{"formula": "Ba2PtAuZn6", "sg": "Fm-3m, cubic", "xc": "r²SCAN", "net spin moment with SOC [μB per formula unit]": 0.63}
{"formula": "K3Y2NpS6", "sg": "C2/m", "xc": "r2SCAN+rVV10", "hole effective mass along [010] [m0]": 4.6, "hole band mass in a direction inclined at 4° to [100] [m0]": 13, "hole eff. mass (4° from ab-plane normal) [m0]": 42}
{"formula": "LuIn3", "sg": "Pm-3m, cubic", "xc": "r²SCAN", "g(EF) [per eV per atom]": 0.48}
{"formula": "cesium tetrafluoroborate", "sg": "Pnma, orthorhombic", "xc": "r²SCAN", "bulk-to-shear modulus ratio": 2.53, "speed of longitudinal sound waves [km s⁻¹]": 2.70, "shear-wave speed cs [km s⁻¹]": 1.37, "mean sound speed [km s⁻¹]": 1.54, "ΘD [K]": 176, "amorphous limit of the lattice thermal conductivity [W/m-K]": 0.45}
{"formula": "Cs2HBr", "sg": "R3m, rhombohedral", "xc": "r2SCAN+rVV10", "conduction-band effective mass parallel to the ab plane [m0]": 0.53, "electron effective mass me* along the c direction [m0]": 0.45}
{"formula": "CuMgSi2O6", "sg": "C2/c, monoclinic", "xc": "r2SCAN+U", "TN [K]": 10, "mean-field critical temperature [K]": 16, "Curie–Weiss θ [K]": 1.9, "width of the magnon spectrum [meV]": 13, "spin-wave velocity vsw (maximum) [km s⁻¹]": 2.8, "velocity of the slowest spin waves [km s⁻¹]": 1.5}
{"formula": "Y6IrO12", "sg": "R-3, rhombohedral", "xc": "r²SCAN", "electron occupation of the 4d subshell per yttrium atom": 1.2, "centroid of the occupied Y 4d PDOS (E_VBM = 0) [eV]": -2.45, "electron occupation of the 5d subshell per iridium atom": 6.0, "centroid of the occupied Ir 5d PDOS (E_VBM = 0) [eV]": -4.76, "electron occupation of the 2p subshell per oxygen atom": 4.9, "centroid of the occupied O 2p PDOS (E_VBM = 0) [eV]": -2.03}
{"formula": "La7BiBr12", "sg": "R-3m, rhombohedral", "xc": "r2SCAN+rVV10", "electron occupation of the 5d subshell per lanthanum atom": 1.8, "lanthanum 5d band centre (filled states only, Fermi level at zero) [eV]": -3.35, "electron occupation of the 4f subshell per lanthanum atom": 0.2, "lanthanum 4f band centre (filled states only, Fermi level at zero) [eV]": -3.07, "electron occupation of the 6s subshell per bismuth atom": 1.7, "bismuth 6s band centre (filled states only, Fermi level at zero) [eV]": -10.86}